DFT results

We ran r2SCAN+SOC on Hg2CdTe3 (Imm2, No. 44) (on the lattice of Hg2ZnTe3) and found that its theoretical energy gap is 0.00 eV.
When Li2SrCaBi2 (P-3m1) is calculated with GW (G0W0@PBEsol), the theoretical energy gap is 1.01 eV.
When Be2Sn2PAs3 (C2, No. 5) (+1.5% biaxial strain in the (001) plane) is calculated with DSH, the theoretical energy gap is 1.40 eV.
We ran HSE06+D3(BJ) on BiAlSe3 (R3m, No. 160) and found that its theoretical energy gap is 0.83 eV.
When ScAgSSe (R3m) is calculated with LAK, the theoretical energy gap is 1.60 eV.
When ScAl3Ga2N6 (P3m1, No. 156) is calculated with HSE06, the theoretical energy gap is 4.05 eV.
We ran HSE06 on CsHBrI (Pm, No. 6) and found that its theoretical energy gap is 4.88 eV.
When Bi2STeSe (P2/m) is calculated with LDA (VWN), the theoretical energy gap is 0.16 eV.
When Zn2Pb2SeS3 (Pm, No. 6) is calculated with DD-r2SCANH, the theoretical energy gap is 2.72 eV.
We ran PBEsol on In2Al3P5 (I-4m2, No. 119) (at 3 GPa) and found that its theoretical energy gap is 1.19 eV.
When VAl (R-3m) is calculated with PBEsol+DMFT, the theoretical energy gap is 0.00 eV.
When RbBe4As3 (P4/mmm, No. 123) is calculated with LDA, the theoretical energy gap is 0.41 eV.
We ran r2SCAN on CaB2TiO6 (R-3c) and found that its theoretical energy gap is 3.63 eV.
When Hf2TaNbSiGe (C2/c) is calculated with HSE06, the theoretical energy gap is 0.00 eV.
When Al4GaAs5 (Imm2, No. 44) is calculated with HISS+SOC, the theoretical energy gap is 2.23 eV.
When CsPN2 (Fd-3m) is calculated with BLYP, the theoretical energy gap is 2.87 eV.
We ran TASK on Sc2AlN3 (P-3m1, No. 164) (-1.5% biaxial strain in the (0001) plane) and found that its theoretical energy gap is 1.17 eV.
When Ti4VMo3C4 (R3m, No. 160) is calculated with r2SCAN+SOC, the theoretical energy gap is 0.00 eV.
We ran HSE06 on Ag3SbSe3 (R3c, No. 161) (on the lattice of Ag3SbS3) and found that its theoretical energy gap is 0.93 eV.
When Al3GaP2As2 (Amm2) (-1.6% uniaxial strain along [100]) is calculated with HSE06, the theoretical energy gap is 1.79 eV.
We ran HISS on Al2Ge2Se3S (Fmm2, No. 42) and found that its theoretical energy gap is 0.00 eV.
We ran HSE06 on AuIn (P6_3/mmc, No. 194) and found that its theoretical energy gap is 0.00 eV. Experiment gives AuIn (phase not stated) a band gap of 0 eV (a metal, no gap).
We ran LDA on Ti2CoAl3 (P4/mmm) (on the lattice of Mn2CoAl3) and found that its theoretical energy gap is 0.00 eV.
We ran HISS+SOC on TiTaCo2Si2 (Amm2, No. 38) and found that its theoretical energy gap is 0.00 eV.
We ran HSE06 on Pb3BeN2O (P4/mmm, No. 123) and found that its theoretical energy gap is 0.00 eV.
We ran HSE06 on Co2HfGa (P4/mmm, No. 123) (-3% biaxial strain in the (001) plane) and found that its theoretical energy gap is 0.00 eV.
We ran r2SCAN+rVV10 on Cs2Hg3Zr2S8 (P-1, No. 2) and found that its theoretical energy gap is 2.39 eV.
When Ta2W2CN3 (P3m1, No. 156) is calculated with HSE06, the theoretical energy gap is 0.00 eV.
We ran r2SCANh on NaAlS2 (P-4m2, No. 115) and found that its theoretical energy gap is 3.66 eV.
When Hf4InAl (P-6m2, No. 187) (on the lattice of Sc4InAl) is calculated with HSE06, the theoretical energy gap is 0.00 eV.
When CsPtO6I (P312, No. 149) is calculated with DD-RSH-CAM, the theoretical energy gap is 5.80 eV.
We ran HSE06 on ZrFe4Au (F-43m, No. 216) (-1.5% biaxial strain in the (001) plane) and found that its theoretical energy gap is 0.00 eV.